HSE06 hybrid DFT gives the (110) surface of Ag2BiSbSe4 (Imma) (11.4 Å film) an EA of 3.63 eV.
DFT-LDA gives a 2D form of rhombohedral Li$_2$HfCl$_6$ (R-3) (2 layers) an EA of 4.55 eV.
DFT (PBEsol) predicts that the (110) surface of ZnO2 (Pa-3) (8.6 Å film) has an EA of 4.05 eV.
DFT-LDA gives a (11-20)-oriented rhombohedral GaAlP$_2$ surface (R-3m) (7.7 Å film) an EA of 4.41 eV.
vdW-DF2 predicts that a (100)-oriented tetragonal Cu$_2$InAlSe$_4$ surface (I-42m) (5.7 Å film) has an EA of 4.30 eV.
HSE06 hybrid DFT gives a (11-20)-oriented rhombohedral InAl$_3$P$_3$Sb surface (R3m) (6.1 Å film) an EA of 4.76 eV.
vdW-DF3-opt2 predicts that a 2D form of triclinic HgPF$_6$Br (P1) (1 layer) (remark: doubtful) has an EA of 7.80 eV.
r2SCAN meta-GGA gives a (100)-oriented monoclinic NaLiZnO$_2$ surface (C2/m) (15.8 Å film) an EA of 1.88 eV.
DFT (PBEsol) gives the (10-11) surface of Hf2CN4 (P-3m1) (8.5 Å film) an EA of 2.82 eV.
HISS gives the (010) surface of Sr2HfPbO6 (P21/c) (11.8 Å film) an EA of 3.57 eV.
As measured, Al2O3 (phase not stated) has an electron affinity of 1.35 eV. DFT (PBEsol) gives a (010)-oriented monoclinic Al$_2$O$_3$ surface (P2$_1$/c) (18.0 Å film) an EA of 4.23 eV.
r2SCAN meta-GGA gives a (001)-oriented orthorhombic BiMnO$_3$ surface (Pnma) (5.4 Å film) an EA of 3.81 eV.
rev-vdW-DF2 predicts that a 2D form of trigonal ZrP$_2$O$_6$F$_2$ (P-3m1) (1 layer) has an EA of 3.91 eV.
r2SCAN meta-GGA gives a sheet of PbGe2Br6 an EA of 4.18 eV.
DFT (PBEsol) gives a (100)-oriented tetragonal AgBiF$_4$ surface (I4$_1$md) (11.5 Å film) an EA of 3.74 eV.
HSE06 hybrid DFT gives a (10-11)-oriented rhombohedral MgHfO$_3$ surface (R-3) (4.4 Å film) an EA of 1.24 eV.
HSE06 hybrid DFT gives a 2D form of Bi$_2$Sb$_4$S$_4$Te$_5$ an EA of 4.47 eV.
HSE06 hybrid DFT gives a 2D form of SnPt$_2$O$_6$ an EA of 4.66 eV.
HSE06 hybrid DFT gives a (010)-oriented monoclinic SrLaCuTe$_3$ surface (P2$_1$/m) (4.4 Å film) an EA of 2.85 eV.
r2SCAN+D4 predicts that a (101)-oriented tetragonal Rb$_2$TeO$_2$F$_4$ surface (I4/m) (10.2 Å film) has an EA of 2.45 eV.
r2SCAN meta-GGA predicts that the (100) surface of NbAsO5 (P4/n) (16.5 Å film) has an EA of 5.39 eV.
HISS predicts that a (110)-oriented orthorhombic MnCoO$_4$ surface (Imma) (8.0 Å film) (remark: doubtful: this k-mesh is coarse for a metal) has an EA of 5.56 eV.
HSE06 hybrid DFT gives the (11-20) surface of InGa2AlO6 (R-3) (5.2 Å film) an EA of 4.41 eV.
DFT (PBEsol) predicts that the (010) surface of Pb2FeBiO6 (C2/m) (5.7 Å film) (remark: not the ground state) has an EA of 4.45 eV.